First-principles data

A (10-10) slab of hexagonal GaPdLa (#189) (18.6 Å film) was studied in r²SCAN, where its avg. NN distance r_NN equals 2.804 Å, its extent of the slab's atomic coordinates along the surface normal equals 17.57 Å and its separation of the closest pair of atoms equals 2.648 Å.
Within PBEsol, a (100)-oriented film of Cu2YSi2 (about 8 Å thick, with Au for the outermost Cu) is found to have an avg. NN distance r_NN of 2.464 Å, a thickness between the outermost atoms of 6.429 Å and a nearest-neighbour separation between a substitutional atom and the host film of 2.386 Å.
Within r²SCAN, the (100) surface of β-TaNO (P21/c) (9.8 Å film) is found to have an EA of 5.09 eV.
A neutral arsenic-on-phosphorus antisite in tetragonal ordered In0.25Al0.75P0.5As0.5 (#115) (32-atom cell, from the pure elements) was studied in LDA (remark: doubtful: it includes the strain energy of another functional's geometry), where its formation energy E_f equals 0.17 eV.
Within r2SCAN+rVV10, a (110) slab of cubic AlMnCrTi (#216) (8.4 Å film) (remark: doubtful) is found to have an electron work function of 4.48 eV.
Y2Cu2Ga (C2/c) was studied in r²SCAN, where its calculated band gap E_g equals 0.00 eV.
Within PBEsol+DMFT, orthorhombic NiZr2LaN4 (#63) is found to have a long-time d-shell moment in the paramagnet (maximum over sites) of 0.254 μ_B and a largest instantaneous d-electron local moment of 1.065 μ_B.
Within OFR2, tetragonal In2TaTi (#123) is found to have a N(E) within ~0.2 eV of E_F of 0.573 states/eV per atom and a Fermi velocity averaged over the Fermi surface of 3.952 10⁵ m/s.
Within MACE-MPA-0 (machine-learned potential), monoclinic AlZnV3TiC2 (#8) is found to have a speed of sound (shear waves, polycrystal) of 4.186 km s⁻¹ and an elastic-constant Debye temperature T_D of 596.6 K.
Boron-site zinc (site 1 of 2) in triclinic Cd2B2O5 (cadmium pyroborate) (#2) (1 in 8) was studied in PBEsol, where its substitutional energy equals 5.25 eV.
Within HSE06+D3(BJ), antimony-site phosphorus in paraelectric antimony sulphoiodide (1 in 8) is found to have a calculated widest gap in the density of states around E_F of 2.223 eV and a calculated E_LUMO − E_HOMO of 2.223 eV. Experiment gives undoped SbSI (paraelectric, Pnma) an optical gap of 1.95 eV (300 K, optical absorption edge).
Within r2SCAN+D3(BJ), arsenic-site tin in hexagonal CuSrAs (#194) (6.25% Sn) is found to have a calculated E_LUMO − E_HOMO of 0.000 eV.
Within BEEF-vdW, monoclinic Au5Hf (#12) is found to have a N(E) within ~0.4 eV of E_F of 0.432 states/eV per atom.
Zinc-site aluminum in rhombohedral ZnCuPdLa (#160) (1 in 8) was studied in OFR2, where its N(E) within ~0.4 eV of E_F equals 0.603 states/eV per atom.
Within r²SCAN, a (001) slab of orthorhombic Al8RhIr2 (#71) (17.1 Å film) is found to have an avg. NN distance r_NN of 2.541 Å, an extent of the slab's atomic coordinates along the surface normal of 15.33 Å and a separation of the closest pair of atoms of 2.418 Å.
rhombohedral AlIn4N2As3 (#160) was studied in PBEsol, where its lowest optical phonon frequency at Γ (imaginary shown as negative) equals 28.68 cm^-1.